Simulation summary

Calculations on a K-for-Ti substitution in TiN [Fm-3m, no. 225] (rich limits set by the pure elements or spontaneous vacancies, ignoring other compounds) with RPBE on r2SCAN geometries (remark: not checked against measurements) yield a solution energy of K under Ti-rich conditions, relative to bulk K of 5.86 eV and a solution energy of K under N-rich conditions, relative to bulk K of 4.10 eV.